First-principles data

We ran HSE06 on a Si atom (bonded to 1 H at 1.46 Å and 3 O at 1.60 to 1.63 Å; 4.3 Å into the amorphous SiO2 from the interface) in a stack of SiO2/Si(110) (remark: one small model of the interface) and found that its ground-state intrinsic atomic orbital charge q_IAO of Si is 1.58 e.

We ran HSE06 on a Si atom (bonded to 4 O at 1.61 to 1.64 Å; 4.6 Å into the amorphous SiO2 from the interface) in a stack of SiO2 on 3C-SiC(001) (remark: one small model of the interface) and found that its ground-state intrinsic atomic orbital charge q_IAO of Si is 1.83 e.